At the r2SCAN+rVV10//rev-vdW-DF2 level, Ru(acac)2(CO)2* → Ru(acac)(CO)2* + acac* on Ru(10-15) with 5.9 Al nm⁻² preadsorbed (1.69 nm² cell, acac: acetylacetonate) (remark: the same calculation in rev-vdW-DF2 missed its lab check on clean surfaces' barriers; the barrier may be too high, as the path starts above the reactants' lowest state; the clean surface was searched harder than the layer; an earlier saddle may be higher; the clean surface's value is doubtful; it binds differently on the clean surface) shows a change in transition-state energy from the clean surface, with both energies relative to the gas of -0.36 eV.